DFT results

We ran r2SCAN+rVV10 on NbMoSe (space group P4/nmm) and found that its formation energy is -0.5 eV per atom. When Mg₉Al₂P₈ (space group Cc) is calculated with r2SCAN meta-GGA, the formation energy is -0.7 eV per atom. We ran r2SCAN+U+rVV10 on Cr₁₈Si₅O₃₃(CH₃)₅(BO₃) (space group P3) and found that its formation energy is -1.9 eV per atom. When Ag3F (space group P63/mcm) is calculated with r2SCAN+D3, the formation energy is -0.5 eV per atom.